Within r2SCAN+rVV10 with HSE06 band edges, a F_Se center in Ag2BeSnSe4 (#82) (in the growth that favours it most) is found to have a defect formation energy at mid-gap of 1.92 eV.
An Al_Sn center in AgCuCdSnSe4 (#82) was studied in r2SCAN+rVV10 with HSE06 band edges, where its (−/0) acceptor level above the valence band equals 0.03 eV and its (−/0) acceptor level below the conduction band equals 0.58 eV.
Within r2SCAN+rVV10 with HSE06 band edges, a N_Se center in Mg4TeSe3 (#160) (site 3a at 0 0 0.06) is found to have a (−/0) acceptor level above the valence band of 0.14 eV and a (−/0) acceptor level below the conduction band of 2.31 eV.
The (101) surface plane of CaRh2Ge2 (#139) (terminated by a half-occupied layer of Ca over Rh) was studied in r2SCAN meta-GGA, where its Δz of surface Ca (positive away from the slab center) equals -0.26 Å.
Se vacancy in Mg5Se4S (Immm) (site 4j at 0.5 0 0.3) was studied in r2SCAN with HSE06 band edges (remark: further charges may be stable), where its (+/2+) double donor level above the valence band equals 2.00 eV, its (+/2+) double donor level below the conduction band equals 0.69 eV, its (0/+) donor level above the valence band equals 2.22 eV and its (0/+) donor level below the conduction band equals 0.48 eV.
A H_i center in oldhamite (CaS) was studied in r2SCAN with HSE06 band edges, where its (−/+) transition level above the valence band equals 2.21 eV and its (−/+) transition level below the conduction band equals 1.21 eV.
Within r2SCAN meta-GGA, the (010) surface plane of CaRhSn2 (#63) (terminated by Ca over 2 Sn) is found to have a Δz of surface Ca (positive away from the slab center) of -0.20 Å.
The Zr_Hf–La_Hf center in monoclinic HfO2 (#14) was studied in HSE06 hybrid DFT, where its net magnetic moment of the defect with charge +2 equals 3 μ_B, its net magnetic moment of the defect with charge +1 equals 2 μ_B, its net magnetic moment of the defect with charge 0 equals 1 μ_B and its net magnetic moment of the defect with charge -1 equals 0 μ_B.
The O_C–As_Si center in 4H-SiC (#186) was studied in HSE06 hybrid DFT, where its pair binding energy (energy released on pairing) for Fermi energy at the valence band edge equals -1.65 eV, its pair binding energy (energy released on pairing) for Fermi energy at mid-gap equals 0.78 eV, its pair binding energy (energy released on pairing) for Fermi energy at the conduction band edge equals 2.09 eV and its pair binding energy (energy released on pairing) for neutral defects equals 2.09 eV.
Within r2SCAN with HSE06 band edges, a Se_N center in Tb3ONSe2 (#12) (remark: 4f levels left out) is found to have a (0/+) donor level above the valence band of 2.88 eV and a (0/+) donor level below the conduction band of 0.06 eV.
The (110) surface plane of Cr4GeS8 (#216) (terminated by S (out of CrS2) over CrS (out of CrS2) and Cr2GeS4, from the bulk band edges) was studied in HSE06 hybrid DFT, where its electron affinity χ equals 5.46 eV.
Within r2SCAN meta-GGA, the (001) surface of orthorhombic Y2TiO5 (Pnma) (ending in O over Y) is found to have a position of filled surface states above the valence band edge of 0.81 eV, an energy separation of unfilled surface states below the conduction-band bottom of 0.18 eV and a direction-averaged surface stress (tensile positive) of 2.0 N/m.
Within r2SCAN+U, the (010) surface plane of double perovskite Ca2FeOsO6 (terminated by a half-occupied layer of O over a half-occupied layer of O, Ca, O, FeOs, O, Ca, 2 O, 2 O and Ca) is found to have a Fe magnetic moment (topmost sites, within atomic spheres) of 3.18 μ_B and an Os magnetic moment (topmost sites, within atomic spheres) of 0.67 μ_B.
Within HSE06 hybrid DFT, a F_O center in RbSmO2 (#166) (remark: further charges may be stable; 4f levels left out) is found to have a (0/+) donor level above the valence band of 4.90 eV and a (0/+) donor level below the conduction band of 0.03 eV.
Within r2SCAN+rVV10, hole self-trapping in MgHg3Se4 (#215) (remark: no self-trapped carrier was found) is found to have a polaron binding energy of 0.00 eV.
Within r2SCAN+rVV10 with HSE06 band edges, an Al_Mg center in Mg2Al2S5 (#164) (in the growth that favours it most) is found to have an E_form at the VBM (q = +1) of -2.04 eV.
Within r2SCAN meta-GGA, the (0001) surface plane of LiScS2 (#166) (terminated by a half-occupied layer of Li over S) is found to have a Δz of surface Li (positive away from the slab center) of -0.60 Å.
Within r2SCAN+rVV10 with HSE06 band edges, a Pd_i center in PdGeS3 (#12) (remark: further charges may be stable) is found to have a zero-phonon line (ZPL) for electron capture at q = +1 of 1.23 eV, a reorganisation energy λ for electron capture by a centre of charge +1 of 0.27 eV, a luminescence peak if a centre of charge +1 captures an electron radiatively of 0.96 eV and a photoluminescence linewidth at 300 K for recombination of a conduction-band electron with the defect in charge state +1 of 0.28 eV.
Within r2SCAN with HSE06 band edges, P on O's site in cubic Y2O3 (Ia-3) (in the growth that favours it most) (remark: further charges may be stable) is found to have an E_form at the VBM (q = +3) of -4.67 eV, an E_form at the VBM (q = +2) of -1.91 eV, an E_form at the VBM (q = +1) of 0.02 eV, an E_form at the VBM (q = 0) of 3.61 eV and an E_form at the VBM (q = -1) of 6.84 eV.
Within r2SCAN meta-GGA, a statistically disordered mixed crystal of LaPd2GaSb (#129) is found to have a volume per atom of 21.3 Å³/atom.
Within r2SCAN with HSE06 band edges, interstitial H in YAlO3 (Pnma) (in the growth that favours it most) is found to have a defect formation energy at mid-gap of 2.49 eV.
Within r2SCAN+U+rVV10, the (010) surface plane of Bi2CoO3(SO4) (#57) (terminated by a half-occupied layer of O over Co, from the bulk band edges) is found to have an ionisation energy of 6.94 eV.
A S_Cd center in Cd2SeS (#156) (site 1b at 1/3 2/3 0.48) was studied in r2SCAN+rVV10 with HSE06 band edges, where its (2−/−) double acceptor level above the valence band equals 1.50 eV and its (2−/−) double acceptor level below the conduction band equals 0.23 eV.
The (100) surface plane of Ba2TaO5 (#62) (terminated by BaO2 over O, Ta and Ba, from the bulk band edges) was studied in HSE06 hybrid DFT, where its ionisation energy equals 6.45 eV.